DFT results

Crystal; Symmetry; Method; Enthalpy of formation [eV atom⁻¹]
ThGe; #194; DFT (r2SCAN); -0.87